DFT results

compound & symmetry & system & functional & result \\
\hline
Fe$_3$Pt & #225 & (100) surface, terminated by a half-occupied layer of Fe over FePt & r²SCAN & outward relaxation of surface Fe atoms relative to the slab center -0.22 Å \\
SrAuAl2 & Cmcm & (100) surface, ending in SrAuAl2 over SrAuAl2 & r²SCAN & outward relaxation of surface Sr atoms relative to the slab center -0.05 Å; outward relaxation of surface Au atoms relative to the slab center -0.07 Å; outward relaxation of surface Al atoms relative to the slab center 0.12 Å \\
trinickel phosphide & #63 & (100) surface, terminated by Ni$_3$P over Ni$_3$P & r²SCAN & outward relaxation of surface P atoms relative to the slab center 0.04 Å \\
Na$_2$MgPb & #194 & (0001) surface, terminated by Na over MgPb & r²SCAN & outward relaxation of surface Na atoms relative to the slab center -0.07 Å \\
HfSn$_2$ & #180 & (11$\bar{2}$1) surface, terminated by HfSn$_2$ over HfSn$_2$ and HfSn$_2$ & r²SCAN & outward relaxation of surface Hf atoms relative to the slab center -0.32 Å \\
BaMg2F6 & P4/mmm & (100) surface, ending in half a plane of BaF2 over Mg2F4 & r²SCAN & outward relaxation of surface F atoms relative to the slab center -0.04 Å; outward relaxation of surface Ba atoms relative to the slab center -0.10 Å \\
Te$_2$SO$_7$ & #31 & (010) surface, terminated by O over S (out of SO$_2$), 2 O (out of SO$_2$), O and 2 Te & r²SCAN+rVV10 & outward relaxation of surface O atoms relative to the slab center -0.15 Å \\
Ba$_3$GaS$_4$Br & #62 & (100) surface, terminated by Br over S & r²SCAN+rVV10 & outward relaxation of surface Br atoms relative to the slab center 0.03 Å \\
ScHf$_2$Zr$_3$N$_6$ & #12 & (10$\bar{1}$) surface, terminated by ScHf$_2$Zr$_3$N$_6$ over ScHf$_2$Zr$_3$N$_6$ & r²SCAN & outward relaxation of surface N atoms relative to the slab center 0.04 Å; outward relaxation of surface Zr atoms relative to the slab center -0.12 Å; outward relaxation of surface Hf atoms relative to the slab center -0.12 Å; outward relaxation of surface Sc atoms relative to the slab center -0.06 Å \\
La$_3$Pd$_4$ & #148 & (10$\bar{1}$1) surface, terminated by a half-occupied layer of Pd over Pd and La & r²SCAN & outward relaxation of surface Pd atoms relative to the slab center -1.23 Å \\
NaYbS2 & R-3m & (10-11) surface, ending in half a plane of Na over S & r²SCAN & outward relaxation of surface Na atoms relative to the slab center -0.24 Å \\
Ca2NbN3 & C2/c & (11-1) surface, ending in half a plane of Ca2N2 over CaNb & r²SCAN & outward relaxation of surface Ca atoms relative to the slab center -0.14 Å; outward relaxation of surface N atoms relative to the slab center -0.34 Å \\
La5Si4 & P41212 & (100) surface, ending in Si over La, La and 2 La & r²SCAN & outward relaxation of surface Si atoms relative to the slab center -0.41 Å \\
zincblende gallium phosphide & #216 & (110) surface, terminated by GaP over GaP & r²SCAN & outward relaxation of surface Ga atoms relative to the slab center -0.42 Å; outward relaxation of surface P atoms relative to the slab center 0.19 Å \\
Sc$_2$MgZr & #123 & (100) surface, terminated by a half-occupied layer of MgZr over 2 Sc & r²SCAN & outward relaxation of surface Mg atoms relative to the slab center -0.04 Å; outward relaxation of surface Zr atoms relative to the slab center -0.22 Å \\
Sc$_2$CrB$_6$ & #55 & (100) surface, terminated by B over a half-occupied layer of B and Sc & r²SCAN & outward relaxation of surface B atoms relative to the slab center -0.25 Å \\